Calculated properties

O dangling bond (backed by one Hf) with F in place of the O near the interface of amorphous HfO2 on monolayer WSe2, 1.3 Å into the amorphous HfO2 from interface 1 by r2SCAN+rVV10 (remark: one site in one model; not checked against measurements) → passivation reaction energy (negative if exothermic) exchanging atoms with F2 molecules and O2 molecules (Fermi level at mid-gap of monolayer WSe2) -2.76 eV